DFT results

monoclinic yttrium rhodium antimonide Y<sub>4</sub>RhSb [P2<sub>1</sub>/m] / r2SCAN / spectral reflectance R(λ) at 450 nm 43 % / spectral reflectance R(λ) at 550 nm 41 % / spectral reflectance R(λ) at 633 nm 43 % / spectral reflectance R(λ) at 650 nm 44 %
rhombohedral lanthanum magnesium platinum boride La<sub>2</sub>MgPt<sub>6</sub>B [R-3m] / r2SCAN / spectral reflectance R(λ) at 450 nm 50 % / spectral reflectance R(λ) at 550 nm 53 % / spectral reflectance R(λ) at 633 nm 50 % / spectral reflectance R(λ) at 650 nm 50 %
trigonal nickel gold antimonide NiAu<sub>2</sub>Sb<sub>6</sub> [P-31m] / r2SCAN+rVV10 / spectral reflectance R(λ) at 450 nm 68 % / spectral reflectance R(λ) at 550 nm 68 % / spectral reflectance R(λ) at 633 nm 72 % / spectral reflectance R(λ) at 650 nm 72 %
monoclinic yttrium indium silicide Y<sub>2</sub>In<sub>3</sub>Si<sub>2</sub> [C2/m] / r2SCAN / spectral reflectance R(λ) at 450 nm 60 % / spectral reflectance R(λ) at 550 nm 61 % / spectral reflectance R(λ) at 633 nm 61 % / spectral reflectance R(λ) at 650 nm 61 %
hexagonal barium nickel copper silicide BaNiCuSi [P-6m2] / r2SCAN / spectral reflectance R(λ) at 450 nm 39 % / spectral reflectance R(λ) at 550 nm 48 % / spectral reflectance R(λ) at 633 nm 53 % / spectral reflectance R(λ) at 650 nm 54 %
orthorhombic intermetallic CoAl<sub>4</sub> [Cmmm] / r2SCAN / spectral reflectance R(λ) at 450 nm 55 % / spectral reflectance R(λ) at 550 nm 59 % / spectral reflectance R(λ) at 633 nm 62 % / spectral reflectance R(λ) at 650 nm 62 %
LaNi2B2C [I4/mmm] / r2SCAN / spectral reflectance R(λ) at 450 nm 51 % / spectral reflectance R(λ) at 550 nm 52 % / spectral reflectance R(λ) at 633 nm 49 % / spectral reflectance R(λ) at 650 nm 48 %
ScPd2Al3 [P6/mmm] / r2SCAN / spectral reflectance R(λ) at 450 nm 43 % / spectral reflectance R(λ) at 550 nm 39 % / spectral reflectance R(λ) at 633 nm 44 % / spectral reflectance R(λ) at 650 nm 46 %